First-principles data

[rev-vdW-DF2] reaction Mo((CH3)3CN)2(N(CH3)2)2* + O* → Mo((CH3)3CN)2(CH3NCH2)(N(CH3)2)* + OH* on Mo(321) (remark: this method missed its lab check; only an estimate, as no saddle converged): ETS − EIS, with the reactants adsorbed separately as the initial state = 1.05 eV
[HISS] an O vacancy with added 2 H near the interface of amorphous SiO2 on amorphous InGaZnO4 (model 2), 2.3 Å into the amorphous InGaZnO4 from interface 1 (remark: one site in one model; one charge is only metastable; the glass itself may hold the carrier; the passivant doesn't stay bonded at the defect; the defect moves or rebonds away from this site; an unsure charge correction; its depth differs with its charge; the same calculation in HSE06 missed its lab check): +4/+2 trap level above the valence band edge of amorphous InGaZnO4 = 3.99 eV, +4/0 trap level above the valence band edge of amorphous InGaZnO4 = 3.65 eV
[ωB97M-V//ωB97X-D3(BJ)] gaseous SiH3OO, name: silylperoxyl radical (remark: the ion is at best metastable): adiabatic IE = 9.43 eV
[r2SCAN-D4//ωB97X-D3(BJ)] gas-phase dissociative ionization e⁻ + NEtMe → NEt⁺ (rearranged) + CH3 + 2 e⁻, parent molecule: ethylmethylaminyl radical (remark: not checked against measurements): thermochemical reaction threshold ΔE(0 K) = 9.79 eV
[transition-state theory on ωB97M-V//r2SCAN+rVV10] amorphous Si3N4 with 4.3 NH2 and 4.3 NH per nm², carrying the product of N-H* + Ru(C6H6)(chd) → N-Ru(C6H6)(chd·H)*, reaction Ru(C6H6)(chd·H)* + H2 → Ru(chd·H)(H2)* + C6H6 (with the co-reactant's H-H bond parted), A = 1.16 nm², P = 10 Pa (remark: not checked against measurements; its edge-sharing tetrahedra may be unusually reactive; one patch of a glass that a learned potential made; the precursor's own reaction is doubtful; the slab has a lower form): Arrhenius activation energy of the gaseous product's desorption step, 250 °C = 0.94 eV, log10(k_des/s⁻¹) of the gaseous product at 250 °C = 7.2
[DFT (r2SCAN)] hydrogen interstitial defect in amorphous In-Ga-Zn oxide of metal composition In:Ga:Zn = 2:1:1, O-In2Ga1 sites, averaged (remark: a learned potential made the glass; not checked against measurements): E − ⟨E⟩ over O sites at q = +1 = -0.05 eV
[ωB97X-D3(BJ)] gaseous SeMe2⁺, doublet, cation of: dimethylselenium: net Hirshfeld charge on the Se atom = 0.56 e, stockholder (Hirshfeld) charge on each methyl ligand = 0.22 e, Hirshfeld atomic spin population of selenium = 0.85, Hirshfeld spin population per CH3 ligand = 0.08
[r2SCAN+rVV10] MFM capacitor at V = 0 (film: Pca21 Hf0.5Zr0.5O2 (111), both electrodes: Ru (0001)), 6 cation planes thick, ordered alloy, hcp Ru strained to fit the film, abrupt single-domain model, polarization counted from cubic fluorite, with 1/2 O removed for each outermost cation at its top interface, polarized away from the top interface (remark: not checked against measurements; includes any change in the interface's reconstruction): uncorrected reaction energy for oxygen loss from the stoichiometric interface, referred to O2 at 0 K = 4.06 eV per O removed
[rev-vdW-DF2] MoHCp adsorbed on Si-terminated Mo3Si(110) (remark: this method missed its lab check): ΔEf (vs. Mo(s), CH4(g), H2(g)) = 4.01 eV
[PBEsol + Landauer transport] Σ5 (210) symmetric tilt grain boundary about the [001] axis in L12 Al3Sc, with Mg substituting for Al, solute coverage of 0.89 nm⁻² (remark: the same calculation in r2SCAN missed its lab check on pure metals' clean boundaries; may not be converged): ΔγGB (specific resistance change from the clean GB) = 0.1 fΩ m², specific resistance = 1.58 fΩ m², mean electron reflectivity = 47.7 %, Landauer conductance per unit area = 0.3026 ×10¹⁵ S/m²
[DD-PBE0 on r2SCAN geometries] an extra Ru atom in amorphous GeSe2, charge +3, Fermi level at mid-gap, mean over cells' lowest sites (remark: not checked against measurements; a learned potential made the glass; the guest binds to a flaw of the glass in some cells; charge or spin leaves the guest in some cells): solution energy relative to a free ruthenium atom = -3.70 eV
[scalar-relativistic CCSD(T)] pair of neutral V and Zn atoms in vacuum, zero of energy at infinitely separated atoms, lowest electronic state obtained (remark: not checked against measurements): interatomic potential at 0.6 Å = 614.9 eV, interatomic potential at 0.7 Å = 352.2 eV, interatomic potential at 0.8 Å = 215.5 eV, interatomic potential at 0.9 Å = 136.5 eV, interatomic potential at 1 Å = 87.67 eV, interatomic potential at 1.1 Å = 56.48 eV
[r2SCAN+rVV10] amorphous SiO2 with 4.1 F atoms/nm², surface O atom (bonded to 2 Si; 2.7 Å below the surface's top heavy atom; one of 14 alike) (remark: one small patch, and a learned potential made the glass; the surface is metastable, as it has a lower form): bond length d(O-Si) = 1.62 Å
[optB88-vdW//rev-vdW-DF2] adsorbed NO on the (111) surface of copper, 0.9 nm² surface supercell: coverage-averaged adsorption energy at 14.4/nm², per adsorbate, negative when stable = -1.08 eV, coverage-averaged adsorption energy at 17.7/nm², per adsorbate, negative when stable = -0.92 eV
[HSE06 on r2SCAN geometries] amorphous In-Ga-Zn oxide (In:Ga:Zn = 1:1:4), Zn atom (neighbours O at 1.96, 1.97, 1.97 and 1.98 Å; H at 2.09 Å; nearest metal Zn at 2.96 Å; 2.09 Å from the defect) at interstitial H (charge 0; as H on metal; nearest metals Zn at 1.8 Å, Zn at 2.1 Å, Ga at 2.4 Å, Zn at 2.4 Å and Zn at 2.9 Å) (remark: a learned potential made the glass; this form is never the stable one in HSE06): s-like net spin within the atom's PAW radius = -0.004 electrons, p spin population ρp inside the atom's PAW sphere = -0.003 electrons, d-orbital spin population in the atom's PAW sphere = 0.015 electrons
[ωB97M-V//ωB97X-D3(BJ)] gas-phase dissociative ionization e⁻ + NEt3 → CH3CH2N(CH2CH2)CH2CH3⁺ (rearranged) + H + 2 e⁻, parent molecule: triethylamine: thermochemical reaction threshold ΔE(0 K) = 8.66 eV
[ωB97X-D3(BJ)] gas-phase oxidative addition RhCp(CO) + SiH4 → RhH(SiH3)Cp(CO): Hirshfeld charge on Rh in the product = 0.24 e
[r2SCAN + T-matrix and Boltzmann transport] gallium monophosphide, oxygen substituting for phosphorus, +1 charge state, 1 × 10²⁰ defects per cm³, excluding phonon scattering by free carriers (remark: this method missed its lab check on dopants that give free carriers; the defect's scattering is probably a little low): lattice thermal conductivity κL at 200 K = 46.8 W/m·K, lattice thermal conductivity κL at 400 K = 27.1 W/m·K, lattice thermal conductivity κL at 600 K = 19.6 W/m·K
[transition-state theory with Eckart tunneling on ωB97M-V//ωB97X-D3(BJ)] gas-phase proton-transfer reaction MoO2Cl2 + HCOOH → MoO2(HCOO)Cl + HCl (remark: this method missed its lab check on rates): log₁₀[k∞(100 °C)/(cm³ molec⁻¹ s⁻¹)] = -18.6, log₁₀[k∞(200 °C)/(cm³ molec⁻¹ s⁻¹)] = -17.7, log₁₀[k∞(300 °C)/(cm³ molec⁻¹ s⁻¹)] = -17.2, log₁₀[k∞(400 °C)/(cm³ molec⁻¹ s⁻¹)] = -16.7
[r2SCAN+rVV10] bilayer-stepped 4H-SiC(000-1), otherwise H-saturated, reaction NH3(g) → NH2* + H* (dissociative adsorption) at two neighbouring atoms of a step's edge (bare Si and bare Si), surface cell area 2.62 nm²: transition-state Bader charge of the reacting N atom = -1.37 e, transition-state Bader charge of the reacting H atom = 0.31 e
[DFT (r2SCAN)] BAs [F-43m], Lomer edge dislocation, Burgers vector 1/2⟨110⟩, line along ⟨110⟩, glide plane (001), core structure: 5/7 ring, dipole array with cores 16 Å apart (remark: not checked against measurements; the crystal between the cell's cores is strongly sheared): minimum B-As bond length at the B core = 1.97 Å, longest B–As bond length in the B dislocation core = 2.32 Å, d_B-B (B core) = 1.78 Å
[ωB97M-V//ωB97X-D3(BJ)] the gas-phase dissociation Cu(OMe)⁻ → Cu + OCH3⁻ (remark: not checked against measurements): fragmentation energy at 0 K = 2.00 eV
[r2SCAN+rVV10] pristine AlN(10-10), Cl atom (bonded to Si, and to Al of the surface) of intact adsorbed SiMe3Cl, θ = 1.08 nm⁻² (remark: at best metastable, as a reacted form is lower): bond length d(Cl-Si) = 2.17 Å, interatomic distance of the Cl-Al bond (adsorbate to substrate) = 2.43 Å, height z (z = 0 at the top heavy atom of the adsorbate-free surface) = 2.2 Å
[a collision-limit estimate on ωB97M(2)//PBE0-D3(BJ)] gas-phase reaction GaH2I → GaHI + H (remark: not checked against measurements): log10(k∞,max/s⁻¹) at 200 °C = -18.8, log10(k∞,max/s⁻¹) at 300 °C = -12.6, log10(k∞,max/s⁻¹) at 400 °C = -8.2